r2SCAN+rVV10 predicts that rhombohedral MgPb3S2Se2 (#166) has a mean electron mass of 0.26 electron masses.